Task: estimate the RPBE//rev-vdW-DF2 result for the reaction RhCp(CO)2* → Rh(CO)2* + (Cp)* on Rh(111) precovered with 10.2 O per nm² (lateral cell area: 1.57 nm²) (remark: the barrier may be far too high, as the path may not begin at the reactant's lowest pose; DFT didn't follow the whole path; the reactant is unbound in this method, so this means little).
Answer: forward barrier Ea,fwd, referenced to the adsorbed reactant 3.26 eV

Task: estimate the optB88-vdW//rev-vdW-DF2 result for the RuF dissociation step (RuF(a) → Ru(a) + F(a)) on Ru(0001) with an existing oxygen adlayer of 11.8 atoms/nm² (lateral cell area: 1.02 nm²) (remark: the same calculation in rev-vdW-DF2 missed its lab check on clean surfaces' barriers; the top lies below the separated reactants or products).
Answer: forward barrier Ea,fwd, referenced to the adsorbed reactant 0.93 eV and TS energy shift, covered minus clean surface, gas-referenced 0.90 eV

Task: estimate the RPBE//rev-vdW-DF2 result for the elementary step Ta(NH₃)Br* → Ta(NH₃)* + Br* on the N-terminated (101̄1) surface of ε-phase TaN.
Answer: forward barrier Ea,fwd, referenced to the adsorbed reactant 0.32 eV

Task: estimate the r2SCAN+rVV10//rev-vdW-DF2 result for CF₃C(O)CC(CF₃)O_ads → CF₂C(O)CC(CF₃)O_ads + F_ads on aluminum-terminated theta-phase CuAl₂(001) (remark: the same calculation in rev-vdW-DF2 missed its lab check).
Answer: forward barrier Ea,fwd, referenced to the adsorbed reactant 0.02 eV

Q: What does rev-vdW-DF2 give for CHNH₂(a) → CNH₂(a) + H(a) on the Mo(110) facet (remark: this method missed its lab check)?
A: The forward barrier Ea,fwd, referenced to the adsorbed reactant is 0.34 eV.

Q: What does optB88-vdW//rev-vdW-DF2 give for Al(CH₃)₃* → Al(CH₃)₂* + CH₃* on Al/Sc-terminated Al₃Sc(111) with 10.3 Sc/nm² preadsorbed (lateral cell area: 1.16 nm²) (remark: the same calculation in rev-vdW-DF2 missed its lab check on clean surfaces' barriers; the surface itself rearranges; the program warned about an electronic state; the barrier may be too high, as the path starts above the reactants' lowest state)?
A: The forward barrier Ea,fwd, referenced to the adsorbed reactant is 0.52 eV.

Task: estimate the rev-vdW-DF2 result for the reaction Co(tmeda)Cl2* → Co(CH3N(CH3)CH2CHN(CH3)CH3)Cl2* + H* on Si-terminated CoSi2(111) (tmeda: tetramethylethylenediamine) (remark: this method missed its lab check; the path may rise further; the barrier may be too low, as DFT didn't follow the whole path; only an estimate, as no saddle converged).
Answer: forward barrier Ea,fwd, referenced to the adsorbed reactant 1.39 eV and transition-state level on the energy profile, with the gas-phase reactant as zero -0.58 eV

Task: estimate the r2SCAN+rVV10//rev-vdW-DF2 result for the bond scission step MoONCl₂* → MoOCl₂* + N* on the Mo/N-terminated (001) facet of β-Mo₂N (remark: the same calculation in rev-vdW-DF2 missed its lab check).
Answer: forward barrier Ea,fwd, referenced to the adsorbed reactant 1.85 eV

Q: What does RPBE//rev-vdW-DF2 give for the decomposition PF₃* → PF₂* + F* over Ni-terminated δ-Ni₂Si(100), indexed with b < a < c?
A: The forward barrier Ea,fwd, referenced to the adsorbed reactant is 1.35 eV and the transition-state level on the energy profile, with the gas-phase reactant as zero is 0.19 eV.

Q: What does RPBE//rev-vdW-DF2 give for loss of one F atom from adsorbed PF₃ to the surface, forming PF₂* and F*, on Si-terminated NiSi₂(111) (remark: the reactant is unbound in this method, so this means little)?
A: The forward barrier Ea,fwd, referenced to the adsorbed reactant is 0.86 eV.

Q: What does optB88-vdW//rev-vdW-DF2 give for CH₃CHNCH₃* → CH₃CNCH₃* + H* on Ru/Si-terminated RuSi(110) with the CsCl structure (remark: the same calculation in rev-vdW-DF2 missed its lab check)?
A: The forward barrier Ea,fwd, referenced to the adsorbed reactant is 0.55 eV and the transition-state level on the energy profile, with the gas-phase reactant as zero is -0.57 eV.

Q: What does RPBE//rev-vdW-DF2 give for the reaction SiOC(CH3)(CHC(CH3)(O))* → acac* + Si* on Ni/Si-terminated NiSi(111) (acac: acetylacetonate) (remark: the surface itself rearranges; the barrier may be too low, as DFT didn't follow the whole path)?
A: The forward barrier Ea,fwd, referenced to the adsorbed reactant is 0.72 eV.

Q: What does optB88-vdW//rev-vdW-DF2 give for the reaction CHF2* → CF2* + H* on Ir(211) (remark: the same calculation in rev-vdW-DF2 missed its lab check; the saddle is mainly another motion than the bond's breaking)?
A: The forward barrier Ea,fwd, referenced to the adsorbed reactant is 0.24 eV.

Task: estimate the rev-vdW-DF2 result for Ru(CH₃CH(CH₂)CH₃)Cl₃* → RuCl₃* + CH₃CH(CH₂)CH₃* on the Al-terminated RuAl(100) surface (remark: this method missed its lab check).
Answer: forward barrier Ea,fwd, referenced to the adsorbed reactant 1.19 eV

Task: estimate the optB88-vdW//rev-vdW-DF2 result for cleavage of chlorine from surface-bound SiCl₃OCH(CH₃)₂, with SiCl₂OCH(CH₃)₂ and Cl both staying adsorbed, on C54-TiSi₂(111) terminated by silicon (remark: the same calculation in rev-vdW-DF2 missed its lab check).
Answer: forward barrier Ea,fwd, referenced to the adsorbed reactant 0.75 eV and transition-state level on the energy profile, with the gas-phase reactant as zero 0.01 eV

Q: What does r2SCAN+rVV10//rev-vdW-DF2 give for the elementary step CHC* → CH* + C* on the silicon-terminated (011) surface of IrSi (indexed with b < a < c) (remark: the same calculation in rev-vdW-DF2 missed its lab check; the barrier may be too low, as DFT didn't follow the whole path)?
A: The forward barrier Ea,fwd, referenced to the adsorbed reactant is 2.83 eV.